{"formula": "Bi1 Cl6 Na1 Rb2", "sg": "P4/mmm", "case": "under biaxial strain of -1% in the (001) plane", "xc": "DFT (PBE)", "volume [Å³/atom]": 34}
{"formula": "In7P5As2", "sg": "C2", "case": "C2 order with 52% unlike pairs", "xc": "DFT (PBE)", "remark": "doubtful: it includes the strain energy of another functional's geometry", "energy relative to the C2 order with 48% unlike pairs [meV/atom]": -0.398}